| Crystal | System | Functional | Remark | C 1s core ionization energy (relative to the vacuum level of the surface with no adsorbate, calibrated using one experimental peak) [eV] |
|---|---|---|---|---|
| dehydrated amorphous SiO2 with strained, exposed Si sites and 1.4 free OH/nm² | C atom (in C4H10O3P; bonded to 2 H and 2 C; C-C 1.52 to 1.53 Å) of reacted BuPO3H2 (split into C4H10O3P (on Si) and H (on O)), 0.69 nm⁻² coverage | r2SCAN ΔSCF on r2SCAN+rVV10 geometries | its lab check passed, but had no case like this; one small patch, and a learned potential made the glass; the surface is metastable, as it has a lower form; other products may be lower | 290.88 |